| crystal | space group | functional | density of states within about 0.4 eV of the Fermi level [states/eV per atom] | energy of mixing from Y2PtAl and Y2PtGa in the Amm2 structure [meV/atom] |
|---|---|---|---|---|
| Y6Pt3Al2Ga | C2 | HSE06 | 0.610 | -3.284 |